Simulation summary

We ran r2SCAN meta-GGA on a neutral Mn vacancy in FrMnF3 (Pm-3m) (30-atom cell, from the pure elements) and found that its formation energy is 2.84 eV.
When neutral V$_{N}$ (next to 3 Hf and 3 Zr) in TaZr$_2$HfN$_4$ (P3m1) (32-atom host supercell, chemical potentials taken from the elemental phases) is calculated with r2SCAN+SOC (remark: doubtful: it includes the strain energy of another functional's geometry), the formation energy is 3.61 eV.
When neutral V$_{Pb}$ (site 2 of 3) in SnPb$_5$Se$_6$ (P$\bar{3}$m1) (36-atom host supercell, chemical potentials taken from the elemental phases) is calculated with r2SCAN meta-GGA, the formation energy is 1.96 eV.
When neutral V$_{La}$ in Ga$_3$ZnAg$_4$La$_2$ (P$\bar{4}$m2) (30-atom host supercell, chemical potentials taken from the elemental phases) is calculated with r2SCAN+SOC (remark: doubtful: it includes the strain energy of another functional's geometry), the formation energy is 3.92 eV.
When neutral In$_{As}$ in ordered InAs$_{0.25}$Sb$_{0.75}$ (I$\bar{4}$2m) (32-atom host supercell, chemical potentials taken from the elemental phases) is calculated with SG4 (remark: doubtful: the k-mesh, or the interpolation on it, may be too coarse), the formation energy is 1.24 eV.
We ran PET-MAD-S 1.6 (machine-learned potential) on neutral V$_{Cu}$ (next to 8 Au and 6 Cu) in AlCu$_4$Au$_5$ (P4/mmm) (40-atom host supercell, chemical potentials taken from the elemental phases) and found that its formation energy is 0.54 eV.
When neutral H$_{i}$ in CsC$_2$O$_2$ (C2/m) (40-atom host supercell, chemical potentials taken from the elemental phases) is calculated with DFT-LDA (remark: doubtful: it includes the strain energy of another functional's geometry), the formation energy is 1.28 eV.
We ran r2SCAN+D4 on a neutral H interstitial in Al8P7As (Pm) (32-atom cell, from the pure elements) (remark: doubtful) and found that its formation energy is 2.11 eV.
We ran DFT (PBEsol) on neutral Mg$_{Cu}$ (next to 4 Cu, 4 Mg and 4 Pd) in Cu$_3$Pd$_3$Mg$_2$ (Pmmm) (32-atom host supercell, chemical potentials taken from the elemental phases) and found that its formation energy is -0.23 eV.
We ran HSE06 hybrid DFT on neutral Sn$_{La}$ (6-fold site) in SnGa$_2$La$_5$ (I4/mcm) (32-atom host supercell, chemical potentials taken from the elemental phases) (remark: doubtful: it includes the strain energy of another functional's geometry) and found that its formation energy is -0.58 eV.
When neutral H$_{i}$ in Sc$_2$Te (I4/mmm) (Sc-rich case, periodic cell with 30 atoms) is calculated with SOGGA (remark: doubtful: it includes the strain energy of another functional's geometry), the formation energy is -0.91 eV.
We ran HSE06 hybrid DFT on neutral Mg$_{i}$ in Cr$_5$MgS$_8$ (I$\bar{4}$m2) (28-atom host supercell, chemical potentials taken from the elemental phases) (remark: doubtful: it includes the strain energy of another functional's geometry) and found that its formation energy is -0.93 eV.
When a neutral N interstitial in BaLa8Ir4 (P-1) (26-atom cell, from the pure elements) is calculated with BEEF-vdW (remark: doubtful: it includes the strain energy of another functional's geometry), the formation energy is -1.60 eV.
When neutral Zn$_{Y}$ (next to 2 Se, 3 Te and 1 Zn) in ZnY$_8$Te$_4$Se$_3$ (R$\bar{3}$m) (32-atom host supercell, chemical potentials taken from the elemental phases) is calculated with DFT (PBEsol), the formation energy is 2.30 eV.
We ran BEEF-vdW on neutral V$_{Cr}$ in Al$_2$CrTa$_3$C$_2$ (P3m1) (32-atom host supercell, chemical potentials taken from the elemental phases) (remark: doubtful: it includes the strain energy of another functional's geometry) and found that its formation energy is 1.94 eV.
When neutral Vac$_{V}$ (site 1 of 7) in Pd$_3$V$_{13}$ (Amm2) (V-rich case, periodic cell with 32 atoms) is calculated with optB88-vdW (remark: doubtful: it includes the strain energy of another functional's geometry), the formation energy is 2.24 eV.
We ran r2SCAN+SOC on neutral V$_{Al}$ (10-fold site) in Al$_6$CoGe$_2$ (P31m) (27-atom host supercell, chemical potentials taken from the elemental phases) (remark: doubtful) and found that its formation energy is 1.29 eV.
We ran DFT (PBEsol) on neutral Cu$_{i}$ in Sn$_4$MnTe$_5$ (I4) (30-atom host supercell, chemical potentials taken from the elemental phases) (remark: not the ground state) and found that its formation energy is 1.08 eV.
We ran vdW-DF-cx on neutral In$_{Te}$ (next to 2 In, 1 La and 3 Sr) in InLaSr$_2$Te$_4$ (P2/m) (32-atom host supercell, chemical potentials taken from the elemental phases) (remark: doubtful: it includes the strain energy of another functional's geometry) and found that its formation energy is 3.58 eV.
We ran DFT (PBEsol) on a neutral Ti vacancy in TiMo7 (P4/mmm) (32-atom cell, Mo-rich) and found that its formation energy is 3.47 eV.
When neutral B$_{i}$ in BaGe$_6$ (P2$_1$/m) (Ba-rich case, periodic cell with 28 atoms) is calculated with PET-OMat-S (machine-learned potential), the formation energy is 1.83 eV.
We ran MACE-MPA-0 (machine-learned potential) on neutral V(S) in MnC₂N₂S₂ (P1̄, No. 2) (28-atom simulation cell, with respect to the elemental phases) (remark: doubtful: it includes the strain energy of another functional's geometry) and found that its formation energy is 1.33 eV.
When neutral V$_{F}$ in Mo$_2$Ag$_6$O$_7$F$_3$Cl (P3m1) (38-atom host supercell, chemical potentials taken from the elemental phases) is calculated with DFT (PBEsol), the formation energy is 4.12 eV.
We ran MACE-MPA-0 (machine-learned potential) on neutral As$_{Rh}$ (12-fold site) in Rh$_6$SrAs$_4$ (P$\bar{6}$m2) (33-atom host supercell, chemical potentials taken from the elemental phases) and found that its formation energy is 2.24 eV.
We ran mBEEF on neutral V$_{Au}$ in Au$_3$RbSi (R3) (35-atom host supercell, chemical potentials taken from the elemental phases) (remark: doubtful: it includes the strain energy of another functional's geometry) and found that its formation energy is 0.14 eV.
We ran optPBE-vdW on neutral V$_{Te}$ (site 6 of 6) in Zn$_5$Mg$_2$STe$_6$ (R3m) (42-atom host supercell, chemical potentials taken from the elemental phases) (remark: doubtful: it includes the strain energy of another functional's geometry) and found that its formation energy is 2.76 eV.
We ran r2SCAN+rVV10 on a neutral Te vacancy (site 3 of 4) in Mo2VReTe8 (Imm2) (24-atom cell, from the pure elements) and found that its formation energy is 3.04 eV.
When neutral Si$_{Zn}$ in Zn$_2$BaSi$_2$ (I4/mmm) (25-atom host supercell, chemical potentials taken from the elemental phases) is calculated with HSE06 hybrid DFT (remark: doubtful: it includes the strain energy of another functional's geometry), the formation energy is 1.01 eV.
We ran DFT (PBEsol) on neutral V$_{Ti}$ (site 2 of 3) in Ta$_4$Ti$_3$SiC$_4$ (P3m1) (48-atom host supercell, chemical potentials taken from the elemental phases) and found that its formation energy is 4.83 eV.
We ran r2SCAN meta-GGA on a neutral Sb interstitial in HfZrSbAs (P-3m1) (32-atom cell, from the pure elements) and found that its formation energy is 4.83 eV.
When neutral V$_{Cu}$ in CuAu$_4$Pd$_3$ (C2/m) (32-atom host supercell, chemical potentials taken from the elemental phases) is calculated with HSE06 hybrid DFT (remark: doubtful: it includes the strain energy of another functional's geometry), the formation energy is 1.23 eV.
When neutral Ag$_{Pd}$ in Ag$_4$PdSr (P$\bar{6}$m2) (36-atom host supercell, chemical potentials taken from the elemental phases) is calculated with MACE-MPA-0 (machine-learned potential), the formation energy is 0.42 eV.